Simulation summary

bare GaAs(110) surface, C atom (bonded to 3 H and C; 2.7 Å above the adsorbate-free surface's top heavy atom) of intact adsorbed AlEt3, surface coverage 0.74 nm⁻² | r2SCAN on r2SCAN+rVV10 geometries (remark: partly dissociated, with a bond stretched by over 18%) | Bader charge of C (ground state) 0.05 e | Bader charge of C (with the core hole, counting its charge) -1.11 e | adsorbate's gain of Bader electrons with the core hole (which overstates the charge transfer) 0.21
clean rutile TiO2(110) surface, C atom (in C5H7O2; bonded to 3 H and C; one of 2 alike) of reacted acetylacetone (enol) (split into C5H7O2 (on Ti) and H (on O)), surface coverage 0.87 nm⁻² | r2SCAN on r2SCAN+rVV10 geometries (remark: other products may be lower) | Bader charge of C (ground state) -0.03 e | Bader charge of C (with the core hole, counting its charge) -1.13 e | adsorbate's gain of Bader electrons with the core hole (which overstates the charge transfer) 0.17
pristine Ta(110), C atom (in C14H17Ru; bonded to 3 C and Ru; one of 2 alike) of reacted Ru(EtCp)2 (split into C14H17Ru (on Ta) and H (on Ta)), surface coverage 0.81 nm⁻² | r2SCAN on r2SCAN+rVV10 geometries (remark: other products may be lower) | Bader charge of C (ground state) -0.06 e | Bader charge of C (with the core hole, counting its charge) -1.19 e | adsorbate's gain of Bader electrons with the core hole (which overstates the charge transfer) 0.75 | range of the initial-state C 1s shifts over the like atoms (highest less lowest) 0.16 eV
pristine W(110), C atom (bonded to 3 H and C; one of 3 alike) of intact adsorbed GaEt3, surface coverage 0.88 nm⁻² | r2SCAN on r2SCAN+rVV10 geometries (remark: at best metastable, as a reacted form is lower) | Bader charge of C (ground state) -0.02 e | Bader charge of C (with the core hole, counting its charge) -1.10 e | adsorbate's gain of Bader electrons with the core hole (which overstates the charge transfer) 0.50